Calculated properties

formula; case; theory; minimum Cl-W distance between adsorbate Cl and surface W [Å]; minimum Hf-O distance between adsorbate Hf and surface O [Å]; largest change in Hf–Cl bond distance upon adsorption [Å]; largest change in Hf–C bond distance upon adsorption [Å]
HfCp2Cl2 adsorbed on W(110), with half a layer of O in threefold hollows (2×1); undissociated, 0.88 molecules/nm²; r2SCAN+rVV10; 2.62; 2.19; 0.341; 0.056